## CdHOBr (P63mc), +1.5% biaxial strain in the (0001) plane
HISS results
theoretical bandgap: 3.52 eV

## ordered Mg0.5Hg0.5Se (C2/m, No. 12)
WC results
theoretical bandgap: 0.86 eV

## strontium orthogermanate (I4/mmm, No. 139), +1% (001) biaxial strain
HSE06 results
theoretical bandgap: 4.44 eV

## Ag3Sb (Pmmn, No. 59)
HSE12 results
theoretical bandgap: 0.00 eV
experiment: Ag3Sb (phase not stated): band gap = 0 eV (metallic, no gap)

## Cl6InRbSn (P312, No. 149)
HSE06 results
theoretical bandgap: 3.83 eV

## N3TaZr2 (C2/m, No. 12)
r²SCAN+rVV10 results
theoretical bandgap: 0.00 eV

## Mg6S2SeTe3 (P1, No. 1)
HISS results
theoretical bandgap: 3.54 eV

## Ag2CdVTe4 (I-42m), -1.5% uniaxial strain along [001], other dimensions held
LDA results
theoretical bandgap: 0.00 eV

## K2S4SiZn (I-4, No. 82)
DD-r²SCANH results
theoretical bandgap: 5.42 eV

## Al5As5GaP (P3m1, No. 156), +2.4% biaxial strain parallel to (0001), zero out-of-plane strain
HSE06 results
theoretical bandgap: 1.81 eV

## chalcopyrite copper gallium telluride
PBEsol+D3(BJ) results
theoretical bandgap: 0.53 eV
experiment: band gap = 1.23 eV (chalcopyrite)

## BiCsSTe (R3m, No. 160)
HSE06 results
theoretical bandgap: 1.95 eV

## MgPdPtSn (F-43m, No. 216), constrained to the MgPtPdAl lattice
r2SCAN results
theoretical bandgap: 0.00 eV

## BrGaO4Sb2 (P4/mmm, No. 123)
M11 results
theoretical bandgap: 7.01 eV

## As2Cd3O8 (P-1, No. 2)
LDA results
theoretical bandgap: 1.50 eV

## CGe2Pb2Sn (I-4m2, No. 119), [001]–[110] shear strain: +3.6%
r2SCAN results
theoretical bandgap: 0.00 eV